Computed values

| Compound | Symmetry | System | Method | Remark | Highest phonon wavenumber at q = 0 (without LO–TO splitting) [cm^-1] |
|---|---|---|---|---|---|
| InAl4P3As2 | Imm2, orthorhombic | -2.4% biaxial strain in the (001) plane | SevenNet-l3i5 (machine-learned potential) | without LO-TO splitting | 433 |